| crystal | symmetry | method | result |
|---|---|---|---|
| BaGd2O4 | Pnma | Boltzmann equation in the hybrid HSE06 | share of the lattice thermal conductivity that is tunnelling between modes at 300 K by the Boltzmann equation in HSE06 10.31 %; mean width of the phonons, as a share of their frequency, at 300 K by the Boltzmann equation in HSE06 2.92 % |
| corundum-type Mg₄Nb₂O₉ | - | Boltzmann equation in the hybrid HSE06 | share of the lattice thermal conductivity that is tunnelling between modes at 300 K by the Boltzmann equation in HSE06 9.35 %; ratio of the best direction's lattice thermal conductivity to the worst's at 300 K by the Boltzmann equation in HSE06 1.07; lattice thermal conductivity in its worst direction at 300 K by the Boltzmann equation in HSE06 6.95 W/(m K); mean width of the phonons, as a share of their frequency, at 300 K by the Boltzmann equation in HSE06 1.85 %; mean lattice thermal conductivity at 300 K by the Boltzmann equation in HSE06 7.13 W/(m K); mean lattice thermal conductivity in HSE06 at 300 K in grains of 20 nm 3.01 W/(m K) |
| BeCd₄S₅ | No. 82 | Boltzmann equation in the hybrid HSE06 | share of the lattice thermal conductivity that is tunnelling between modes at 300 K by the Boltzmann equation in HSE06 1.40 %; ratio of the best direction's lattice thermal conductivity to the worst's at 300 K by the Boltzmann equation in HSE06 1.18; lattice thermal conductivity in its worst direction at 300 K by the Boltzmann equation in HSE06 5.95 W/(m K); mean width of the phonons, as a share of their frequency, at 300 K by the Boltzmann equation in HSE06 1.10 %; mean lattice thermal conductivity in HSE06 at 300 K 6.68 W/(m K) |
| copper zinc silicon sulfide | No. 7 | Boltzmann equation in the hybrid HSE06 | share of the lattice thermal conductivity that is tunnelling between modes at 300 K by the Boltzmann equation in HSE06 3.20 %; ratio of the best direction's lattice thermal conductivity to the worst's at 300 K by the Boltzmann equation in HSE06 1.11; lattice thermal conductivity in its worst direction at 300 K by the Boltzmann equation in HSE06 4.71 W/(m K); mean width of the phonons, as a share of their frequency, at 300 K by the Boltzmann equation in HSE06 3.28 %; mean lattice thermal conductivity in HSE06 at 300 K 4.9 W/(m K) |